Q: What does r2SCAN+rVV10 give for yttrium aluminum oxide glass (Y0.81Al0.19O1.5) (remark: a learned potential made the glass; this method failed its lab check; its conductivities tend to be low)?
A: The vibrational thermal conductivity at 600 K in the Allen–Feldman model is 1.02 W/m-K.

Q: What does r2SCAN+rVV10 give for amorphous Ti88La12 oxide (remark: a learned potential made the glass; this method failed its lab check; its conductivities tend to be low)?
A: The vibrational thermal conductivity at 100 K in the Allen–Feldman model is 0.481 W/m-K, the vibrational thermal conductivity at 150 K in the Allen–Feldman model is 0.705 W/m-K, the vibrational thermal conductivity at 200 K in the Allen–Feldman model is 0.869 W/m-K, the vibrational thermal conductivity at 250 K in the Allen–Feldman model is 0.986 W/m-K, the vibrational thermal conductivity at 400 K in the Allen–Feldman model is 1.18 W/m-K and the vibrational thermal conductivity at 500 K in the Allen–Feldman model is 1.24 W/m-K.

Q: What does r2SCAN+rVV10 give for Si–C–O glass (68 at.% Si, 22 at.% C and 10 at.% O, mass density 2.239 g cm⁻³) (remark: a learned potential made the glass; this method failed its lab check; its conductivities tend to be low)?
A: The vibrational thermal conductivity at 600 K in the Allen–Feldman model is 0.752 W/m-K.

Q: What does r2SCAN+rVV10 give for Hf-La-Sr-O-N glass (cation ratio Hf:La:Sr = 59:32:9, N/(N+O) = 0.3) (remark: a learned potential made the glass; this method failed its lab check; its conductivities tend to be low)?
A: The vibrational thermal conductivity at 600 K in the Allen–Feldman model is 0.813 W/m-K.